Relaxed structures from a DFT study of Re on Si's site at the 90° Shockley partial in Si (Fd-3m)

They can include metastable forms and reference structures, such as a clean host or a free molecule. Learned potentials proposed many of the starting structures, and made any amorphous part.

The defect in the dipole's cell (ReSi575, charge +1), relaxed in r2SCAN:
576
Lattice="18.8602 -18.9094 0.0129 21.0645 18.9094 -0.0214 0 0 15.3992" pbc="T T T"
Si 19.627 -16.151 0.013
Si 21.82 -15.349 0.016
Si 15.047 -13.017 0.009
Si 21.732 -12.99 0.012
Si 17.273 -12.215 0.012
Si 23.919 -12.16 0.011
Si 10.544 -9.873 0.015
Si 17.256 -9.846 0.011
Si 23.901 -9.816 0.009
Si 19.484 -9.057 0.01
Si 19.526 -6.694 0.012
Si 26.139 -6.69 0.002
Si 8.263 -5.884 0.009
Si 15.073 -5.902 0.006
Si 21.757 -5.9 0.009
Si 28.352 -5.928 0.021
Si 28.405 -3.584 0.041
Si 15.177 -3.534 0.007
Si 21.875 -3.542 0.011
Si 3.679 -2.757 0.016
Si 17.453 -2.761 0.008
Si 30.58 -2.763 0.002
Si 24.111 -2.745 0.002
Si 17.754 -0.411 0.018
Si 1.068 0.395 0.018
Si 19.995 0.394 0.004
Si 20.264 2.746 0.012
Si 26.981 2.724 0.012
Si 33.956 2.673 -0.009
Si 7.335 2.789 0.001
Si 13.744 2.889 0.018
Si 29.29 3.41 0.034
Si 22.511 3.544 0.015
Si 36.179 3.522 -0.007
Si 15.955 3.597 0.009
Si 29.352 5.817 0.02
Si 16.017 5.932 0.008
Si 22.619 5.903 0.009
Si 31.594 6.631 -0.002
Si 18.228 6.704 0.004
Si 24.861 6.682 0.015
Si 24.894 9.049 0.006
Si 18.251 9.051 0
Si 13.852 9.814 0.018
Si 20.458 9.846 -0.003
Si 27.129 9.829 0.014
Si 13.832 12.146 0.042
Si 20.424 12.203 -0.01
Si 27.106 12.205 0
Si 22.632 12.994 -0.008
Si 22.533 15.354 -0.014
Si 3.336 -0.399 0.076
Si 7.626 0.426 0.072
Si 13.354 0.607 0.267
Si 31.252 -0.56 0.747
Si 11.138 0.612 1.258
Si 33.419 -0.619 1.729
Si 11.725 -3.428 1.807
Si 10.576 2.863 1.76
Si 16.297 -16.153 1.926
Si 18.505 -15.352 1.936
Si 18.409 -12.993 1.934
Si 25.02 -12.958 1.922
Si 13.887 -12.261 1.935
Si 20.62 -12.202 1.934
Si 13.891 -9.867 1.929
Si 20.595 -9.843 1.933
Si 27.189 -9.815 1.905
Si 16.131 -9.067 1.938
Si 29.409 -9.093 1.922
Si 9.431 -9.044 1.942
Si 22.805 -9.042 1.934
Si 29.408 -6.772 1.929
Si 16.172 -6.689 1.942
Si 22.841 -6.69 1.935
Si 9.438 -6.638 1.93
Si 18.421 -5.91 1.939
Si 25.057 -5.905 1.927
Si 11.691 -5.827 1.869
Si 25.154 -3.552 1.933
Si 4.834 -3.534 1.944
Si 18.533 -3.546 1.944
Si 33.774 -2.914 1.915
Si 20.786 -2.753 1.935
Si 14.065 -2.705 1.911
Si 21.046 -0.399 1.938
Si 27.603 -0.414 1.933
Si 23.306 0.4 1.909
Si 37.656 0.393 1.868
Si 16.971 2.746 1.938
Si 23.608 2.749 1.941
Si 4.067 2.761 1.931
Si 32.712 3.377 1.922
Si 19.196 3.539 1.939
Si 6.222 3.608 1.904
Si 12.711 3.725 1.922
Si 32.711 5.794 1.919
Si 19.301 5.896 1.93
Si 25.979 5.883 1.94
Si 12.734 6.032 1.929
Si 14.951 6.728 1.932
Si 21.523 6.695 1.933
Si 8.34 6.77 1.861
Si 28.267 9.028 1.936
Si 14.957 9.056 1.936
Si 21.559 9.056 1.926
Si 17.156 9.841 1.922
Si 23.782 9.847 1.928
Si 17.121 12.186 1.913
Si 23.758 12.213 1.921
Si 19.311 12.988 1.913
Si 25.982 13.009 1.924
Si 19.207 15.342 1.899
Si 21.394 16.145 1.905
Si 21.044 18.501 1.899
Si 31.584 -5.959 1.969
Si 31.566 -3.609 1.991
Si 27.368 -2.774 1.961
Si 7.059 -2.706 1.955
Si 14.537 -0.377 2.014
Si 4.469 0.413 1.996
Si 16.759 0.392 1.967
Si 30.359 2.658 2.023
Si 25.889 3.513 1.952
Si 28.245 6.627 1.959
Si 6.784 -0.341 2.106
Si 29.801 0.353 2.334
Si 11.238 -0.344 3.467
Si 34.314 0.356 3.7
Si 9.464 3.681 3.695
Si 26.09 -9.069 3.838
Si 12.777 -9.033 3.846
Si 12.797 -6.633 3.825
Si 28.313 -6.035 3.849
Si 10.664 -2.651 3.755
Si 36.597 -0.414 3.788
Si 1.075 0.401 3.829
Si 26.528 0.374 3.835
Si 33.981 2.713 3.821
Si 13.685 2.778 3.829
Si 36.205 3.535 3.829
Si 9.446 6.007 3.763
Si 11.641 6.769 3.849
Si 18.243 9.031 3.843
Si 20.449 9.835 3.848
Si 20.418 12.193 3.838
Si 27.148 12.255 3.845
Si 22.623 12.987 3.841
Si 22.519 15.346 3.831
Si 18.114 16.144 3.827
Si 19.631 -16.147 3.862
Si 21.822 -15.346 3.866
Si 15.06 -13.008 3.855
Si 21.725 -12.993 3.86
Si 17.284 -12.214 3.859
Si 23.92 -12.196 3.856
Si 10.548 -9.87 3.862
Si 23.889 -9.851 3.856
Si 17.263 -9.848 3.859
Si 19.488 -9.061 3.859
Si 19.528 -6.7 3.86
Si 26.098 -6.74 3.851
Si 15.061 -5.873 3.865
Si 21.753 -5.904 3.859
Si 8.326 -5.803 3.863
Si 28.339 -3.727 3.861
Si 34.829 -3.629 3.867
Si 15.138 -3.496 3.873
Si 21.862 -3.548 3.86
Si 8.312 -3.388 3.854
Si 3.656 -2.764 3.857
Si 24.088 -2.756 3.857
Si 17.434 -2.748 3.872
Si 3.315 -0.405 3.86
Si 17.732 -0.398 3.934
Si 24.309 -0.4 3.855
Si 13.438 0.42 3.907
Si 20 0.394 3.896
Si 20.27 2.747 3.867
Si 26.982 2.707 3.897
Si 7.288 2.892 3.856
Si 15.905 3.54 3.858
Si 22.516 3.544 3.865
Si 29.352 5.828 3.916
Si 15.997 5.89 3.852
Si 22.627 5.908 3.858
Si 31.605 6.635 3.853
Si 18.211 6.679 3.852
Si 24.87 6.694 3.859
Si 11.639 9.089 3.853
Si 24.909 9.068 3.852
Si 13.853 9.828 3.851
Si 27.151 9.863 3.854
Si 13.836 12.16 3.861
Si 16.029 12.943 3.85
Si 30.475 -2.858 3.967
Si 29.316 3.43 3.978
Si 7.694 0.601 4.123
Si 29.908 -0.623 4.525
Si 9.901 0.603 5.123
Si 27.717 -0.607 5.579
Si 10.44 2.848 5.628
Si 11.717 -3.436 5.741
Si 33.448 -0.432 5.7
Si 37.711 0.401 5.709
Si 8.352 6.745 5.714
Si 19.226 15.341 5.749
Si 21.105 18.511 5.745
Si 16.292 -16.152 5.783
Si 18.501 -15.356 5.789
Si 18.407 -12.996 5.789
Si 25.015 -12.946 5.796
Si 13.939 -12.205 5.782
Si 20.618 -12.208 5.788
Si 20.588 -9.851 5.787
Si 13.917 -9.83 5.77
Si 27.193 -9.83 5.759
Si 22.797 -9.059 5.781
Si 29.4 -9.068 5.788
Si 9.431 -9.045 5.788
Si 16.153 -9.048 5.783
Si 16.188 -6.681 5.781
Si 22.824 -6.711 5.786
Si 29.402 -6.746 5.793
Si 9.438 -6.644 5.785
Si 31.611 -6.011 5.807
Si 18.434 -5.906 5.785
Si 25.035 -5.941 5.778
Si 11.687 -5.833 5.764
Si 31.593 -3.689 5.829
Si 25.103 -3.604 5.785
Si 4.815 -3.547 5.777
Si 18.547 -3.547 5.788
Si 27.313 -2.893 5.772
Si 20.799 -2.751 5.791
Si 33.717 -2.798 5.761
Si 7.027 -2.707 5.77
Si 14.028 -2.699 5.822
Si 21.085 -0.401 5.812
Si 4.295 0.404 5.821
Si 23.325 0.404 5.806
Si 16.957 2.742 5.79
Si 4.065 2.771 5.782
Si 23.604 2.756 5.796
Si 19.189 3.533 5.788
Si 25.874 3.531 5.799
Si 32.858 3.514 5.782
Si 6.227 3.627 5.8
Si 12.655 3.579 5.755
Si 12.7 5.925 5.761
Si 19.297 5.894 5.781
Si 25.972 5.899 5.791
Si 32.782 5.886 5.773
Si 14.916 6.684 5.768
Si 21.522 6.688 5.782
Si 28.226 6.674 5.807
Si 14.941 9.022 5.765
Si 21.556 9.05 5.775
Si 28.258 9.058 5.786
Si 17.15 9.803 5.767
Si 23.78 9.839 5.777
Si 17.132 12.144 5.758
Si 23.75 12.205 5.768
Si 19.313 12.983 5.761
Si 25.972 12.998 5.767
Si 21.411 16.147 5.759
Si 6.512 -0.374 5.883
Si 16.605 0.399 5.861
Si 30.636 2.688 5.878
Si 14.278 -0.339 5.954
Si 31.27 0.382 6.101
Si 9.808 -0.376 7.31
Si 34.835 -3.645 7.649
Si 10.412 -2.682 7.597
Si 26.812 0.341 7.607
Si 34.52 0.371 7.606
Si 9.459 3.672 7.588
Si 9.436 5.995 7.642
Si 19.624 -16.151 7.721
Si 21.818 -15.351 7.721
Si 15.066 -12.996 7.714
Si 21.729 -12.992 7.715
Si 17.288 -12.203 7.716
Si 23.917 -12.163 7.713
Si 10.551 -9.86 7.716
Si 17.264 -9.836 7.714
Si 23.898 -9.82 7.71
Si 12.788 -9.051 7.698
Si 19.49 -9.052 7.714
Si 26.107 -9.039 7.686
Si 12.821 -6.666 7.677
Si 19.53 -6.689 7.716
Si 26.134 -6.699 7.702
Si 8.262 -5.882 7.709
Si 15.079 -5.897 7.709
Si 21.759 -5.899 7.714
Si 28.348 -5.939 7.717
Si 28.399 -3.596 7.724
Si 8.186 -3.509 7.697
Si 15.181 -3.531 7.71
Si 21.875 -3.538 7.721
Si 3.678 -2.756 7.72
Si 17.459 -2.758 7.715
Si 24.114 -2.747 7.714
Si 17.767 -0.409 7.731
Si 24.488 -0.405 7.678
Si 36.724 -0.413 7.657
Si 1.059 0.394 7.743
Si 20.016 0.392 7.727
Si 20.267 2.745 7.717
Si 27.031 2.705 7.687
Si 34.01 2.707 7.71
Si 7.332 2.789 7.701
Si 13.742 2.889 7.717
Si 29.335 3.449 7.735
Si 22.514 3.54 7.72
Si 36.219 3.547 7.703
Si 15.951 3.6 7.707
Si 29.362 5.843 7.715
Si 16.014 5.936 7.701
Si 22.62 5.902 7.712
Si 31.61 6.649 7.697
Si 11.641 6.738 7.681
Si 18.226 6.704 7.704
Si 24.861 6.681 7.716
Si 24.893 9.049 7.706
Si 11.641 9.062 7.687
Si 18.25 9.051 7.701
Si 13.861 9.787 7.693
Si 20.456 9.848 7.698
Si 27.127 9.837 7.711
Si 13.854 12.108 7.697
Si 20.423 12.205 7.692
Si 27.103 12.211 7.698
Si 16.035 12.928 7.669
Si 22.631 12.997 7.694
Si 22.532 15.357 7.692
Si 18.122 16.132 7.669
Si 30.615 -2.882 7.787
Si 3.33 -0.398 7.788
Si 7.621 0.426 7.771
Si 13.352 0.606 7.966
Si 31.184 -0.639 8.233
Si 11.134 0.611 8.956
Si 33.332 -0.628 9.349
Si 11.725 -3.426 9.507
Si 10.574 2.862 9.46
Si 16.297 -16.157 9.649
Si 18.505 -15.353 9.647
Si 18.41 -12.994 9.641
Si 25.019 -12.959 9.624
Si 13.893 -12.255 9.637
Si 20.621 -12.201 9.639
Si 13.895 -9.862 9.631
Si 20.598 -9.841 9.636
Si 27.186 -9.82 9.608
Si 16.135 -9.063 9.641
Si 29.401 -9.093 9.627
Si 9.432 -9.039 9.642
Si 22.809 -9.039 9.637
Si 29.405 -6.771 9.633
Si 16.177 -6.686 9.645
Si 22.849 -6.686 9.638
Si 9.438 -6.635 9.63
Si 18.426 -5.906 9.643
Si 25.067 -5.9 9.63
Si 11.692 -5.825 9.57
Si 31.654 -3.805 9.64
Si 4.833 -3.534 9.647
Si 25.173 -3.546 9.642
Si 33.784 -2.914 9.588
Si 14.064 -2.704 9.612
Si 20.798 -2.748 9.646
Si 23.405 0.388 9.63
Si 37.644 0.387 9.643
Si 23.632 2.743 9.634
Si 4.067 2.76 9.634
Si 16.968 2.753 9.638
Si 32.733 3.392 9.628
Si 19.195 3.541 9.639
Si 25.915 3.494 9.632
Si 6.221 3.606 9.606
Si 12.709 3.725 9.621
Si 32.719 5.806 9.62
Si 19.298 5.897 9.631
Si 25.989 5.873 9.631
Si 12.732 6.032 9.628
Si 28.244 6.647 9.648
Si 14.951 6.726 9.629
Si 21.521 6.696 9.632
Si 8.338 6.766 9.563
Si 28.265 9.042 9.632
Si 14.958 9.051 9.63
Si 21.557 9.057 9.626
Si 17.155 9.841 9.623
Si 23.781 9.848 9.627
Si 17.119 12.185 9.618
Si 23.756 12.213 9.622
Si 19.309 12.987 9.617
Si 25.981 13.009 9.625
Si 19.204 15.34 9.608
Si 21.391 16.144 9.615
Si 21.038 18.5 9.641
Si 31.627 -6.102 9.653
Si 18.541 -3.541 9.65
Si 27.396 -2.775 9.657
Si 7.059 -2.707 9.656
Si 14.536 -0.376 9.713
Si 21.108 -0.399 9.651
Si 27.675 -0.425 9.666
Si 4.471 0.413 9.702
Si 16.755 0.397 9.668
Si 30.391 2.68 9.719
Si 6.785 -0.341 9.807
Si 29.901 0.357 9.855
Si 11.236 -0.345 11.165
Si 9.465 3.679 11.395
Si 12.775 -9.034 11.547
Si 26.105 -9.047 11.54
Si 12.797 -6.634 11.526
Si 10.663 -2.651 11.455
Si 36.462 -0.436 11.517
Si 34.076 0.271 11.472
Si 1.085 0.402 11.547
Si 33.929 2.659 11.543
Si 13.684 2.778 11.528
Si 36.165 3.503 11.539
Si 9.446 6.003 11.464
Si 11.64 6.766 11.55
Si 18.239 9.033 11.546
Si 24.911 9.064 11.547
Si 20.446 9.835 11.549
Si 20.414 12.193 11.542
Si 27.149 12.254 11.546
Si 22.621 12.984 11.544
Si 22.516 15.342 11.537
Si 18.096 16.142 11.532
Si 19.635 -16.146 11.569
Si 21.826 -15.341 11.57
Si 15.039 -13.033 11.56
Si 21.731 -12.987 11.563
Si 17.269 -12.227 11.563
Si 23.927 -12.185 11.558
Si 10.548 -9.87 11.563
Si 17.258 -9.857 11.561
Si 23.902 -9.835 11.558
Si 19.486 -9.063 11.561
Si 19.534 -6.699 11.562
Si 26.128 -6.708 11.554
Si 28.344 -5.974 11.56
Si 15.059 -5.874 11.566
Si 21.763 -5.897 11.562
Si 8.325 -5.804 11.564
Si 28.402 -3.64 11.577
Si 34.805 -3.615 11.571
Si 15.137 -3.496 11.573
Si 21.886 -3.539 11.566
Si 8.313 -3.389 11.554
Si 30.641 -2.998 11.568
Si 3.654 -2.767 11.562
Si 17.433 -2.746 11.571
Si 24.122 -2.74 11.567
Si 3.321 -0.407 11.569
Si 17.736 -0.396 11.627
Si 24.443 -0.396 11.594
Si 13.434 0.421 11.604
Si 20.01 0.394 11.584
Si 26.722 0.362 11.649
Si 20.277 2.747 11.561
Si 26.999 2.716 11.593
Si 7.29 2.89 11.557
Si 15.902 3.547 11.559
Si 22.526 3.541 11.555
Si 29.349 5.848 11.596
Si 15.994 5.898 11.557
Si 22.63 5.906 11.553
Si 31.601 6.636 11.552
Si 18.208 6.682 11.553
Si 24.875 6.688 11.551
Si 11.638 9.086 11.554
Si 13.862 9.794 11.563
Si 27.151 9.862 11.554
Si 13.851 12.112 11.582
Si 16.02 12.95 11.551
Si 29.296 3.464 11.659
Si 7.7 0.601 11.823
Si 30.57 -0.695 11.864
Si 9.905 0.603 12.824
Si 10.442 2.847 13.328
Si 11.715 -3.437 13.44
Si 37.66 0.384 13.393
Si 8.353 6.745 13.413
Si 21.076 18.506 13.438
Si 16.275 -16.165 13.481
Si 18.489 -15.361 13.489
Si 18.404 -12.999 13.488
Si 25.018 -12.946 13.496
Si 13.899 -12.247 13.482
Si 20.617 -12.204 13.488
Si 13.897 -9.859 13.47
Si 20.596 -9.843 13.486
Si 27.193 -9.832 13.459
Si 16.137 -9.066 13.482
Si 29.397 -9.07 13.487
Si 9.43 -9.048 13.489
Si 22.809 -9.04 13.481
Si 16.18 -6.693 13.479
Si 22.853 -6.685 13.485
Si 29.398 -6.748 13.498
Si 9.437 -6.647 13.485
Si 31.609 -6.048 13.521
Si 18.427 -5.913 13.482
Si 25.072 -5.892 13.479
Si 11.685 -5.834 13.464
Si 31.615 -3.739 13.543
Si 4.818 -3.551 13.478
Si 18.545 -3.552 13.483
Si 25.189 -3.54 13.484
Si 20.798 -2.752 13.485
Si 27.414 -2.757 13.5
Si 33.695 -2.773 13.47
Si 7.029 -2.709 13.47
Si 14.025 -2.699 13.52
Si 28.014 -0.45 13.514
Si 32.948 -0.484 13.462
Si 21.087 -0.402 13.496
Si 4.311 0.406 13.519
Si 23.33 0.404 13.486
Si 30.487 2.507 13.53
Si 16.957 2.744 13.486
Si 4.071 2.771 13.481
Si 23.604 2.757 13.49
Si 32.748 3.423 13.481
Si 19.191 3.534 13.481
Si 25.871 3.537 13.494
Si 6.231 3.628 13.5
Si 12.657 3.578 13.455
Si 32.732 5.822 13.473
Si 12.701 5.923 13.461
Si 19.297 5.895 13.478
Si 25.97 5.901 13.487
Si 14.916 6.686 13.482
Si 21.524 6.687 13.477
Si 28.227 6.665 13.507
Si 14.939 9.025 13.491
Si 21.557 9.049 13.473
Si 28.259 9.05 13.487
Si 17.146 9.809 13.47
Si 23.782 9.835 13.473
Si 17.121 12.151 13.461
Si 23.752 12.201 13.466
Si 19.306 12.982 13.464
Si 25.974 12.994 13.468
Si 19.209 15.34 13.454
Si 21.398 16.144 13.46
Si 6.522 -0.375 13.583
Si 14.273 -0.338 13.65
Si 16.599 0.401 13.551
Re 30.45 0.152 13.988
Si 9.813 -0.376 15.012
Si 34.365 0.327 15.224
Si 10.413 -2.683 15.297
Si 36.624 -0.421 15.312
Si 26.706 0.376 15.342
Si 9.462 3.673 15.287
Si 9.438 5.996 15.341
Si 12.78 -9.061 15.396
Si 26.109 -9.032 15.383
Si 12.817 -6.674 15.374
Si 34.805 -3.638 15.357
Si 8.188 -3.51 15.397
Si 24.42 -0.399 15.387
Si 11.644 6.738 15.38
Si 11.643 9.061 15.385
Si 16.022 12.936 15.374
Si 18.098 16.134 15.371
